compound; symmetry; theory; remark; theoretical minimum vertical band gap [eV]
monoclinic As3SbSeTe5; Cm, no. 8; HSE06@PBE; doubtful: the step to a band edge, which was taken from another method's bands, may not hold here; 0.541